G0W0@ωB97X-D3(BJ)//ωB97X-D3(BJ) predicts that gaseous Mo(acac) (name: (acetylacetonato)molybdenum) (remark: not checked against measurements; a ground state's spin is unsure) has an IE of occupied level 19, numbered from the top with degenerate levels merged of 16.6 eV, an IE of occupied level 20, numbered from the top with degenerate levels merged of 17.8 eV, an IE of occupied level 21, numbered from the top with degenerate levels merged of 19.5 eV, an IE of occupied level 22, numbered from the top with degenerate levels merged of 22.7 eV, an IE of occupied level 23, numbered from the top with degenerate levels merged of 24.1 eV and an IE of occupied level 24, numbered from the top with degenerate levels merged of 24.8 eV.
G0W0@ωB97X-D3(BJ)//ωB97X-D3(BJ) predicts that gaseous Ru(CO)(PMe3) (name: carbonyl(trimethylphosphine)ruthenium) (remark: not checked against measurements; a ground state's spin is unsure) has an IE of occupied level 19, numbered from the top with degenerate levels merged of 32.2 eV.
G0W0@ωB97X-D3(BJ)//ωB97X-D3(BJ) gives gaseous ReO(NMe2) (name: (dimethylamido)oxorhenium) (remark: not checked against measurements) an IE of occupied level 19, numbered from the top with degenerate levels merged of 24.0 eV, an IE of occupied level 20, numbered from the top with degenerate levels merged of 27.8 eV and an IE of occupied level 21, numbered from the top with degenerate levels merged of 28.7 eV.
G0W0@ωB97X-D3(BJ)//ωB97X-D3(BJ) predicts that gaseous V(SiH3)Cl3 (name: trichloro(silyl)vanadium) (remark: not checked against measurements) has an IE of occupied level 19, numbered from the top with degenerate levels merged of 25.3 eV.
G0W0@ωB97X-D3(BJ)//ωB97X-D3(BJ) gives gaseous CrO2(NMe2)2 (name: bis(dimethylamido)dioxochromium) (remark: not checked against measurements) an IE of occupied level 19, numbered from the top with degenerate levels merged of 23.2 eV, an IE of occupied level 20, numbered from the top with degenerate levels merged of 27.4 eV, an IE of occupied level 21, numbered from the top with degenerate levels merged of 27.6 eV, an IE of occupied level 22, numbered from the top with degenerate levels merged of 27.7 eV and an IE of occupied level 23, numbered from the top with degenerate levels merged of 28.0 eV.
G0W0@ωB97X-D3(BJ)//ωB97X-D3(BJ) gives gaseous HfCp2F2 (name: bis(cyclopentadienyl)difluorohafnium) (remark: not checked against measurements) an IE of occupied level 19, numbered from the top with degenerate levels merged of 33.8 eV.
G0W0@ωB97X-D3(BJ)//ωB97X-D3(BJ) gives gaseous WCl5(NCMe) (name: (acetonitrile)pentachlorotungsten) (remark: not checked against measurements) an IE of occupied level 19, numbered from the top with degenerate levels merged of 24.5 eV, an IE of occupied level 20, numbered from the top with degenerate levels merged of 25.6 eV, an IE of occupied level 21, numbered from the top with degenerate levels merged of 25.9 eV and an IE of occupied level 22, numbered from the top with degenerate levels merged of 30.7 eV.
G0W0@ωB97X-D3(BJ)//ωB97X-D3(BJ) predicts that gaseous CoCl2(py) (name: dichloro(pyridine)cobalt) (remark: not checked against measurements) has an IE of occupied level 19, numbered from the top with degenerate levels merged of 12.9 eV, an IE of occupied level 20, numbered from the top with degenerate levels merged of 13.4 eV, an IE of occupied level 21, numbered from the top with degenerate levels merged of 13.9 eV, an IE of occupied level 22, numbered from the top with degenerate levels merged of 14.1 eV, an IE of occupied level 23, numbered from the top with degenerate levels merged of 14.1 eV and an IE of occupied level 24, numbered from the top with degenerate levels merged of 14.5 eV.